Calculated properties

We ran LAK on r2SCAN geometries on an O atom (neighbours Ga at 1.87 Å (which has 4 O), Ga at 1.98 Å (5 O), In at 2.16 Å (5 O); 2.53 Å from the defect) at interstitial H (charge 0; as H on metal; nearest metals In at 2.0 Å, Ga at 2.1 Å, Ga at 2.7 Å, Ga at 2.7 Å and In at 2.8 Å) in a-InGaZnO$_4$ (cooling rate 3 K/ps) (remark: a learned potential made the glass; the structure isn't a minimum in HSE06; this form is never the stable one in HSE06) and found that its s-projected atomic spin population (PAW sphere) is 0.002 electrons and its p-projected spin density integrated over the atomic PAW sphere is 0.080 electrons.
When an O atom (neighbours Ga at 1.89 Å (which has 4 O), Zn at 1.95 Å (4 O), Zn at 1.99 Å (4 O); 2.45 Å from the defect) with the most spin in its sphere at interstitial H (charge 0; as H on metal; nearest metals Zn at 1.6 Å, Ga at 2.6 Å, Zn at 3.2 Å, Ga at 3.4 Å and In at 3.4 Å) in a-InGaZnO (In:Ga:Zn = 1:2:1) is calculated with r²SCAN (remark: a learned potential made the glass; the structure isn't a minimum in HSE06; this form is never the stable one in HSE06), the s-projected atomic spin population (PAW sphere) is 0.009 electrons and the p-projected spin density integrated over the atomic PAW sphere is 0.238 electrons.
We ran r²SCAN on an O atom (neighbours Ga at 1.87 Å (which has 4 O), Ga at 1.91 Å (4 O), Ga at 2.07 Å (5 O); H at 2.00 Å; 2.0 Å from the defect) at interstitial H (charge 0; as H on metal; nearest metals Ga at 2.0 Å, Ga at 2.1 Å, Ga at 2.3 Å, Ga at 2.5 Å and Ga at 3.0 Å) in Ga-Zn-O in the amorphous phase (Ga:Zn at. ratio 5:1) (remark: a learned potential made the glass; this form is never the stable one in HSE06) and found that its s-projected atomic spin population (PAW sphere) is 0.007 electrons and its p-projected spin density integrated over the atomic PAW sphere is 0.143 electrons.
We ran r²SCAN on a Ga atom (neighbours O at 1.78, 1.85, 1.89 and 1.89 Å; nearest metal Zn at 3.06 Å; 3.43 Å from the defect) at an O vacancy holding one H (charge 0; as H on metal; the missing O was bonded to 2 Ga and 2 Zn; nearest metals Zn at 1.8 Å, Zn at 2.2 Å, Ga at 2.7 Å, Ga at 3.1 Å and Ga at 3.4 Å) in a-InGaZnO (In:Ga:Zn = 1:3:6) (remark: a learned potential made the glass; this form is never the stable one in HSE06) and found that its s-projected atomic spin population (PAW sphere) is 0.003 electrons, its p-projected spin density integrated over the atomic PAW sphere is 0.002 electrons and its local d spin magnetization in the PAW sphere is 0.001 electrons.
When a Zn atom (neighbours O at 1.98, 2.03, 2.07, 2.09 and 2.16 Å; nearest metal Ga at 2.92 Å; 4.75 Å from the defect) at an O vacancy holding one H (charge 0; as H on metal; the missing O was bonded to 2 Ga and 1 Zn; nearest metals Ga at 1.8 Å, Ga at 2.0 Å, Zn at 2.4 Å, Ga at 3.6 Å and Ga at 3.7 Å) in amorphous Ga-Zn oxide (Ga:Zn = 1:1) is calculated with HSE06 on r2SCAN geometries (remark: a learned potential made the glass; this form is never the stable one in HSE06), the s-projected atomic spin population (PAW sphere) is 0.002 electrons, the p-projected spin density integrated over the atomic PAW sphere is 0.002 electrons and the local d spin magnetization in the PAW sphere is 0.002 electrons.
We ran LAK on r2SCAN geometries on a Ga atom (neighbours O at 1.81, 1.85 and 1.91 Å; nearest metal In at 3.09 Å; 2.0 Å from the defect) with the most spin in its sphere at an O vacancy (charge +1; the missing O was bonded to 2 In and 1 Ga; nearest metals Ga at 2.0 Å, In at 2.3 Å, In at 2.7 Å, Zn at 3.6 Å and Ga at 3.8 Å) in a-InGaZnO (In:Ga:Zn = 10:1:1) (remark: a learned potential made the glass; this form is never the stable one in HSE06) and found that its s-projected atomic spin population (PAW sphere) is 0.091 electrons, its p-projected spin density integrated over the atomic PAW sphere is 0.092 electrons and its local d spin magnetization in the PAW sphere is 0.006 electrons.
When a Ga atom (neighbours O at 1.81, 1.84 and 1.86 Å; nearest metal Zn at 2.86 Å; 3.67 Å from the defect) with the most spin in its sphere at an O vacancy holding one H (charge 0; as H on metal; the missing O was bonded to 1 In and 3 Zn; nearest metals Zn at 1.9 Å, Zn at 2.2 Å, In at 2.2 Å, Zn at 2.4 Å and Zn at 3.2 Å) in a-InGaZnO (In:Ga:Zn = 2:1:3) is calculated with HSE06 on r2SCAN geometries (remark: a learned potential made the glass; it may ionize in a larger cell; this form is never the stable one in HSE06), the s-projected atomic spin population (PAW sphere) is 0.084 electrons, the p-projected spin density integrated over the atomic PAW sphere is 0.093 electrons and the local d spin magnetization in the PAW sphere is 0.018 electrons.
We ran LAK on r2SCAN geometries on an O atom (neighbours Zn at 1.88 Å (which has 3 O), In at 2.13 Å (5 O), In at 2.26 Å (6 O), In at 2.41 Å (5 O); 2.52 Å from the defect) at an O vacancy (charge +1; the missing O was bonded to 2 In and 2 Zn; nearest metals Zn at 1.8 Å, In at 2.1 Å, Zn at 2.2 Å, In at 2.9 Å and Zn at 3.0 Å) in In-Zn-O in the amorphous phase (In:Zn at. ratio 1:3) (remark: a learned potential made the glass; it may ionize in a larger cell; this form is never the stable one in HSE06) and found that its s-projected atomic spin population (PAW sphere) is 0.006 electrons and its p-projected spin density integrated over the atomic PAW sphere is 0.051 electrons.
When an O atom (neighbours Zn at 1.98 Å (which has 5 O), Zn at 2.03 Å (3 O), Ga at 2.05 Å (5 O), In at 2.09 Å (4 O); 2.38 Å from the defect) at an O vacancy holding one H (charge 0; as H on metal; the missing O was bonded to 1 In and 2 Zn; nearest metals In at 1.6 Å, Zn at 2.2 Å, Zn at 2.4 Å, Zn at 3.1 Å and Ga at 3.4 Å) in amorphous In-Ga-Zn oxide (In:Ga:Zn = 1:1:2) is calculated with r²SCAN (remark: a learned potential made the glass; it may ionize in a larger cell; this form is never the stable one in HSE06), the s-projected atomic spin population (PAW sphere) is 0.005 electrons and the p-projected spin density integrated over the atomic PAW sphere is 0.080 electrons.
When an H atom (neighbours Ga at 1.57 Å (which has 3 O); nearest O at 2.62 and 2.78 Å) at an O vacancy holding one H (charge 0; as H on metal; the missing O was bonded to 1 Ga and 2 Zn; nearest metals Ga at 1.6 Å, Zn at 2.1 Å, Zn at 2.9 Å, Zn at 3.1 Å and Zn at 3.5 Å) in amorphous Ga-Zn oxide (Ga:Zn = 1:5) is calculated with r²SCAN (remark: a learned potential made the glass; this form is never the stable one in HSE06), the s-projected atomic spin population (PAW sphere) is 0.005 electrons.
We ran LAK on r2SCAN geometries on an O atom (neighbours Ga at 1.83 Å (which has 3 O), Ga at 1.89 Å (5 O), Ga at 1.99 Å (5 O); 2.93 Å from the defect) at an O vacancy (charge +1; the missing O was bonded to 3 Ga; nearest metals Ga at 1.8 Å, Ga at 1.8 Å, Ga at 2.1 Å, Ga at 3.6 Å and Ga at 3.7 Å) in In-Ga-O in the amorphous phase (In:Ga at. ratio 1:5) (remark: a learned potential made the glass; this form is never the stable one in HSE06) and found that its s-projected atomic spin population (PAW sphere) is 0.006 electrons and its p-projected spin density integrated over the atomic PAW sphere is 0.059 electrons.
When an H atom (neighbours Ga at 1.68 Å (which has 4 O), In at 1.88 Å (4 O); nearest O at 2.43 and 2.44 Å) at an O vacancy holding one H (charge 0; as H on metal; the missing O was bonded to 2 In and 1 Ga; nearest metals In at 2.0 Å, In at 2.1 Å, In at 3.4 Å, In at 3.5 Å and In at 3.7 Å) in In-Ga-O in the amorphous phase (In:Ga at. ratio 3:1) is calculated with HSE06 on r2SCAN geometries (remark: a learned potential made the glass; this form is never the stable one in HSE06), the s-projected atomic spin population (PAW sphere) is 0.002 electrons.
When a Zn atom (neighbours O at 1.99, 2.01, 2.03 and 2.18 Å; nearest metal Ga at 3.15 Å; 2.03 Å from the defect) at an O vacancy (charge +1; the missing O was bonded to 2 Ga and 1 Zn; nearest metals Ga at 1.8 Å, Zn at 2.0 Å, In at 2.5 Å, Ga at 3.0 Å and Zn at 3.2 Å) in amorphous In-Ga-Zn oxide (In:Ga:Zn = 2:3:1) is calculated with r²SCAN (remark: a learned potential made the glass; it may ionize in a larger cell; this form is never the stable one in HSE06), the s-projected atomic spin population (PAW sphere) is 0.016 electrons, the p-projected spin density integrated over the atomic PAW sphere is 0.013 electrons and the local d spin magnetization in the PAW sphere is 0.007 electrons.
We ran LAK on r2SCAN geometries on a Ga atom (neighbours O at 1.84, 1.89, 1.91, 1.91 and 2.30 Å; nearest metal Ga at 2.79 Å; 4.67 Å from the defect) at an O vacancy holding one H (charge 0; as H on metal; the missing O was bonded to 3 Ga; nearest metals Ga at 1.7 Å, Ga at 2.0 Å, Ga at 2.2 Å, Ga at 3.0 Å and Ga at 3.4 Å) in Ga$_2$O$_3$ in the amorphous state (remark: a learned potential made the glass; this form is never the stable one in HSE06) and found that its s-projected atomic spin population (PAW sphere) is 0.005 electrons, its p-projected spin density integrated over the atomic PAW sphere is 0.004 electrons and its local d spin magnetization in the PAW sphere is 0.001 electrons.